Simulation summary

cubic perovskite barium titanate, uniaxial [110] strain of -3.6%, laterally clamped / GGA-PBEsol / electron band mass 0.55 m0 [experiment: unstrained BaTiO3 (P4mm): electron mass 6.5 m_e]
ZnBe5Hg3Cd3S12 (space group P31m), -3% isotropic strain within the (0001) plane / GGA-PBE / electron band mass 0.15 m0
AlIn4P5 (space group R3m), +1.2% isotropic strain within the (10-10) plane / GGA-PBE / electron band mass 0.06 m0
H (space group Cmmm) / rev-vdW-DF2 / electron band mass 0.84 m0
Sn4SSe3 (space group Pm) / rev-vdW-DF2 / electron band mass 0.17 m0
Li2TaNbO6 (space group R3), at 2.5 GPa / GGA-PBE (remark: doubtful) / electron band mass 3.68 m0
HfS2 (hafnium disulfide), sheet / WC+SOC / electron band mass 0.40 m0
ZnNaCO3F (space group P-6m2), at p = 6 GPa / r2SCAN meta-GGA / electron band mass 0.45 m0
AlGaAs2 (space group P3m1) / GGA-PBEsol / electron band mass 0.13 m0
Li3Ag2F5 (space group Immm), +1.6% biaxial strain in the (001) plane, other dimensions held / PBEsol+D3(BJ) / electron band mass 0.85 m0
NaCl-type rubidium bromide, +1.5% isotropic strain within the (110) plane / GGA-PBE / electron band mass 0.39 m0
Mo2TlScO8 (space group P-3m1), ε_[0001] = -2.4%, uniaxial / GGA-PBEsol (remark: doubtful) / electron band mass 1.30 m0
C3Si2 (space group R3m), +1.5% (0001) biaxial strain, out-of-plane dimension fixed / GGA-PBEsol / electron band mass 0.41 m0
Rb2Te (rubidium telluride) (space group P63/mmc), at p = 3 GPa / DFT-LDA / electron band mass 0.23 m0
Ti2MgSrO6 (space group P4mm) / r2SCAN meta-GGA (remark: doubtful) / electron band mass 0.77 m0
Mg5CdTe6 (space group C2), ε_[010] = +2%, uniaxial / optB88-vdW / electron band mass 0.38 m0
Ge2SnSiO8 (space group Pm), +1% isotropic strain within the (001) plane / GGA-PBEsol / electron band mass 0.24 m0
NbTaK2O6 (space group R3m), +2.25% (0001) biaxial strain, out-of-plane dimension fixed / r2SCAN meta-GGA / electron band mass 1.25 m0
Hf2CaSrO6 (space group P4/mmm) / GGA-PBE / electron band mass 0.48 m0
ZrCaO2I2 (space group P4mm), at p = 2 GPa / DFT-LDA / electron band mass 0.67 m0
SnGeSi2O8 (space group R3m) / GGA-PBE / electron band mass 0.51 m0
TiSiO4 (space group Cmmm) / r2SCAN meta-GGA / electron band mass 0.92 m0
2H delafossite copper gallium oxide / RPBE / electron band mass 0.46 m0
Ca2WTeO8 (space group I-4), -1% biaxial strain in the (100) plane / GGA-PBEsol / electron band mass 1.12 m0